Simulation summary

- decomposition SiH3CH2CHCH2* → SiH2CH2CHCH2* + H* over Si-terminated PtSi(011), indexed with b < a < c: RPBE//rev-vdW-DF2 (remark: not checked against measurements) reaction energy with each species adsorbed separately -0.78 eV
- amorphous HfO2 with 6.7 OH/nm², reaction O-[C3H9Si]* + Hf(MeCp)2Me(OMe) → O-Hf(MeCp)2(OMe)* + [C3H9Si]Me (Hf(MeCp)2Me(OMe) = methoxo(methyl)bis(methylcyclopentadienyl)hafnium) at a full inhibitor layer of (dimethylamino)trimethylsilane (bound by SiMe3(NMe2) + H* → SiC3H9* + C2H7N; 2.5 per nm²), 1.19 nm² cell: r2SCAN+rVV10 (remark: not checked against measurements; one patch of a glass that a learned potential made) reaction energy from the separated reactants to the adsorbed products -0.44 eV, reaction energy to the fully separated products, referenced to the separated reactants -0.43 eV
- cyclo[C(C(C)(CH))CHCHC(CH2)CHCH]* + O* → cyclo[C(C(C)2)CHCHC(CH2)CHCH]* + OH* on Ru(0001): optB88-vdW//rev-vdW-DF2 (remark: not checked against measurements) reaction energy with each species adsorbed separately 0.65 eV
- amorphous hydrogenated silicon carbide (a-SiC:H) containing 42 at.% hydrogen (Si40C44H60 model), reaction Si-H + H2 → Si-H + H2 of one molecule with one Si-H bond, at one 1.5 Å bond picked for a low product, with the attacked Si bonded to 1 H and 3 C, and the leaving H to 1 Si: rev-vdW-DF2 on r2SCAN+rVV10 geometries (remark: the same calculation in r2SCAN+rVV10 missed its lab check on reaction energies; the glass is a bond-switching model; an exchange, so it measures only a rearrangement of the glass) reaction energy (relative to the gas-phase molecule and pristine glass, by-product in the gas phase, negative if exothermic) 0.00 eV
- amorphous Al2O3 with 7.2 OH per nm², reaction [C6H5S]* + MoO2Cl2 → Cl* + [C6H5S]MoO2Cl at a full inhibitor layer of benzenethiol (bound by PhSH + OH* → C6H5S* + H2O; 2.7 per nm²), 1.11 nm² cell: rev-vdW-DF2//r2SCAN+rVV10 (remark: not checked against measurements; one patch of a glass that a learned potential made; the slab has a lower form) reaction energy from the separated reactants to the adsorbed products -1.26 eV, reaction energy to the fully separated products, referenced to the separated reactants -0.21 eV
- GaN(0001), with three Cl for every four top Ga atoms, etch step *GaCl + *N + HF(g) + HF(g) → *GaCl-F + *N-H + HF(g) (HF splitting its H-F bond over GaCl and N, with a second HF as the proton's relay), at a site where one N atom starts bonded to Ga at 1.93, Ga at 1.94, Ga at 1.95, Ga at 1.98 Å, 1.05 nm² cell: HSE06-D3(BJ)//r2SCAN+rVV10 (remark: not checked against measurements; other bonds change too; the polar slab has an unscreened field; the product isn't quite the equation's) energy of the separated products relative to the separated reactants 0.76 eV, ΔE from separated reactants to adsorbed products, prior to desorption 0.74 eV
- the reaction CH2NH* → CH2N* + H* on Al/Ir-terminated IrAl(110): RPBE//rev-vdW-DF2 (remark: not checked against measurements) reaction energy with each species adsorbed separately -0.25 eV
- surface decomposition of CHNH* to HCN* + H* on the Si termination of TaSi2(10-12): RPBE//rev-vdW-DF2 (remark: not checked against measurements) reaction energy with each species adsorbed separately 0.02 eV
- the reaction CO* → C* + O* on Si-terminated C54-TiSi2(111): r2SCAN+rVV10//rev-vdW-DF2 (remark: not checked against measurements; the surface itself rearranges) reaction energy with each species adsorbed separately -1.06 eV
- reaction Ti(N(CH3)2)2(C2H5)Cl* + H* → Ti(N(CH3)2)2Cl* + C2H6* on Al-terminated Al3Ti(110): optB88-vdW//rev-vdW-DF2 (remark: this method puts whole depositions too far uphill) reaction energy with each species adsorbed separately -0.77 eV
- reaction Zn(Me-amd)* → Zn* + Me-amd* on Rh(111), Me-amd: N,N'-dimethylacetamidinate: RPBE//rev-vdW-DF2 (remark: this method puts whole depositions too far uphill) reaction energy with each species adsorbed separately -0.39 eV
- Ge(111), with one Cl on each top Ge atom, etch step (*Ge)GeCl3 → *GeCl + GeCl2(g) (GeCl2 leaving; once the site has reacted with 2 HCl), 1.25 nm² cell: rev-vdW-DF2//r2SCAN+rVV10 (remark: not checked against measurements; includes the strain of a crowded layer) ΔE_rxn (to adsorbed products) -0.56 eV
- amorphous Ta2O5 with 4.7 OH/nm², reaction O-[C3H9Si]* + MoCl5 → O-MoCl4* + [C3H9Si]Cl at a full inhibitor layer of (dimethylamino)trimethylsilane (bound by SiMe3(NMe2) + H* → SiC3H9* + C2H7N; 3.9 per nm²), 1.27 nm² cell: r2SCAN+rVV10 (remark: not checked against measurements; one patch of a glass that a learned potential made; other bonds change too; the slab has a lower form) reaction energy from the separated reactants to the adsorbed products 1.33 eV, reaction energy to the fully separated products, referenced to the separated reactants -0.89 eV
- amorphous Si3N4 surface with 4.3 NH2 nm⁻² and 4.3 NH nm⁻², reaction [C2H3O2]* + Ru(C6H6)(chd) → [C2H3O2]Ru(C6H6)* + chd (Ru(C6H6)(chd) = (benzene)(1,3-cyclohexadiene)ruthenium) at a full inhibitor layer of acetic acid (bound by AcOH + NH2* → C2H3O2* + NH3; 4.3 per nm²), less one molecule per cell,, 1.16 nm² cell: r2SCAN+rVV10 (remark: not checked against measurements; its edge-sharing tetrahedra may be unusually reactive; one patch of a glass that a learned potential made; the slab has a lower form) reaction energy to the fully separated products, referenced to the separated reactants 2.34 eV
- CH3C(CH3)NC(CH3)NC(CH2)CH2* + O* → CH3C(CH2)NC(CH3)NC(CH2)CH2* + OH* on Cu(111): r2SCAN+rVV10//rev-vdW-DF2 (remark: not checked against measurements) reaction energy with each species adsorbed separately -0.70 eV
- Mo(NH)I2(ad) → MoNI2(ad) + H(ad) on β-Mo2N(001) (Mo/N-terminated): RPBE//rev-vdW-DF2 (remark: this method puts whole depositions too far uphill; the program warned about an electronic state) reaction energy with each species adsorbed separately 0.19 eV
- elementary step Al(CH3)Br2* → Al(CH3)Br* + Br* at the Al/Sc-terminated (111) surface of Al3Sc: RPBE//rev-vdW-DF2 (remark: this method puts whole depositions too far uphill) reaction energy with each species adsorbed separately -0.22 eV
- reaction Al(N(CH3)2)Cl2* → AlCl2* + N(CH3)2* on Al-terminated θ-CuAl2(001): optB88-vdW//rev-vdW-DF2 (remark: this method puts whole depositions too far uphill) reaction energy with each species adsorbed separately 0.51 eV
- SiH3SiH2(ads) → SiH3(ads) + SiH2(ads) on W(110): optB88-vdW//rev-vdW-DF2 (remark: not checked against measurements; an adsorbate has partly split) reaction energy with each species adsorbed separately -0.15 eV
- dissociation of adsorbed H2 into 2 adsorbed H atoms on Mo(110) at a Cl precoverage of 5.3 nm⁻², 1.12 nm² cell: rev-vdW-DF2 (remark: not checked against measurements) reaction energy with each species adsorbed separately -1.01 eV
- amorphous Si36F8O68 representing fluorosilicate glass (SiOF) with 7 at.% F, reaction Si-F + H2 → Si-H + HF of one molecule with one Si-F bond, at one 1.59 Å bond picked for a low transition state, with the attacked Si bonded to F at 1.59, O at 1.61, O at 1.61 and O at 1.61 Å, and the leaving F to 1 Si: r2SCAN+rVV10 (remark: this method missed its lab check on reaction energies; the glass is a bond-switching model) reaction energy (relative to the gas-phase molecule and pristine glass, by-product in the gas phase, negative if exothermic) 1.51 eV
- on Co(0001), the step Co(cyclo-C(CHCH3)CHCHCHCH)(a) → Co(a) + cyclo-C(CHCH3)CHCHCHCH(a): rev-vdW-DF2 (remark: this method puts whole depositions too far uphill) reaction energy with each species adsorbed separately -0.12 eV
- reaction Al(CH3CH(CH2)CH3)* + H* → Al* + CH3CH(CH3)CH3* on Al-terminated RuAl(100): r2SCAN+rVV10//rev-vdW-DF2 (remark: this method puts whole depositions too far uphill) reaction energy with each species adsorbed separately -0.43 eV
- dimerized Si(100)-(2×1) surface saturated with one H atom per dimer atom, reaction Si-H* + Hf(NEtMe)4 → Si-Hf(NEtMe)3* + HNEtMe (Hf(NEtMe)4 = tetrakis(ethylmethylamido)hafnium), 1.18 nm² cell: rev-vdW-DF2//r2SCAN+rVV10 (remark: not checked against measurements) reaction energy from the separated reactants to the adsorbed products -0.43 eV, reaction energy to the fully separated products, referenced to the separated reactants -0.23 eV, byproduct desorption energy, E_des 0.20 eV